First-principles data

Ti3Nb2Ru5 in P4/mmm, (101) surface, 9.0 Å film by vdW-DF3-opt2 => electron work function 4.28 eV
Sn2GeSSe5 in Cm by vdW-DF3-opt1 => hole effective mass m_h* harmonically averaged over directions 0.932 m_e, alloy formation enthalpy from the P31m parent compounds Sn3SSe5 and Ge3SSe5 12.13 meV per atom
Ni5ZrB2 in Immm, (100) slab, 8.4 Å film by DFT-HSE06 => electron work function 4.36 eV
MnZrSr2O6 in Fm-3m, F_O, 1 in 24 by r2SCAN0 (remark: not the ground state; doubtful) => calculated largest energy gap near the Fermi level 2.897 eV
Cu2GdO4 in I41/a, neutral V_Gd, 28-atom cell by HISS => net magnetic moment of the simulation cell (spin only) 22 Bohr magnetons, maximum spin magnetic moment on a single atom 6.951 Bohr magnetons
Mo3Hf2Ge4 in P21/c by PET-OMAD-S (machine-learned potential) => K_0 171 GPa
ZnCdMgS3 in Cm, neutral Mg_Cd, 36-atom cell, from the pure elements by SG4 => formation energy E_f -1.49 eV
LaRhSn2 in P21/m by PBEsol+DMFT => long-time d-shell moment in the paramagnet (maximum over sites) 0.049 Bohr magnetons, largest instantaneous d-shell magnetic moment 1.154 Bohr magnetons, mass enhancement m*/m 1.036